the reaction CH3OH* + O* → CH3O* + OH* on Ru(0001) precovered with 11.8 O per nm² (lateral cell area: 1.02 nm²) was studied in harmonic transition-state theory on rev-vdW-DF2 (remark: this method missed its lab check on clean surfaces' barriers), where its log10 of the forward rate constant in s⁻¹ (200 °C, per site at unit coverages) equals 8.2, its log10 of the forward rate constant in s⁻¹ (300 °C, per site at unit coverages) equals 9.0, its log10 of the forward rate constant in s⁻¹ (400 °C, per site at unit coverages) equals 9.5 and its log10 of the backward rate constant in s⁻¹ (300 °C, per site at unit coverages) equals 8.9.

Within harmonic transition-state theory on RPBE//rev-vdW-DF2, the reaction CHCHO* → HCO* + CH* on Rh(211) is found to have a log10 of the forward rate constant in s⁻¹ (200 °C) of 2.3, a log10 of the forward rate constant in s⁻¹ (300 °C) of 4.1, a log10 of the forward rate constant in s⁻¹ (400 °C) of 5.4 and a log10 of the backward rate constant in s⁻¹ (300 °C, per site at unit coverages) of 3.5.

Within harmonic transition-state theory on rev-vdW-DF2, the reaction Ir(cod)(Cp)* + O* → Ir(cyclo[CCHCHCHCH])(cod)* + OH* on Ir(211) (cod: 1,5-cyclooctadiene) (remark: this method missed its lab check on barriers) is found to have a log10 of the forward rate constant in s⁻¹ (200 °C, per site at unit coverages) of 0.8, a log10 of the forward rate constant in s⁻¹ (300 °C, per site at unit coverages) of 2.9, a log10 of the forward rate constant in s⁻¹ (400 °C, per site at unit coverages) of 4.4 and a log10 of the backward rate constant in s⁻¹ (300 °C, per site at unit coverages) of -23.5.

Within harmonic transition-state theory on r²SCAN+rVV10//rev-vdW-DF2, the reaction CH3CH2OH* + I* → CH3CH2O* + HI* on the Mo(110) surface (remark: the same calculation in rev-vdW-DF2 missed its lab check on barriers) is found to have a log10 of the forward rate constant in s⁻¹ (200 °C, per site at unit coverages) of 0.2, a log10 of the forward rate constant in s⁻¹ (300 °C, per site at unit coverages) of 2.3, a log10 of the forward rate constant in s⁻¹ (400 °C, per site at unit coverages) of 3.9 and a log10 of the backward rate constant in s⁻¹ (300 °C, per site at unit coverages) of 9.4.

AlI3* + RhCl3* -> AlClI3* + RhCl2* on Al/Rh-terminated RhAl (110) was studied in harmonic transition-state theory on rev-vdW-DF2 (remark: this method missed its lab check on barriers; close to its periodic image, so may depend on the cell's size; further bonds break past the saddle), where its log10 of the forward rate constant in s⁻¹ (200 °C, per site at unit coverages) equals 10.2, its log10 of the forward rate constant in s⁻¹ (300 °C, per site at unit coverages) equals 10.5, its log10 of the forward rate constant in s⁻¹ (400 °C, per site at unit coverages) equals 10.7 and its log10 of the backward rate constant in s⁻¹ (300 °C, per site at unit coverages) equals 6.5.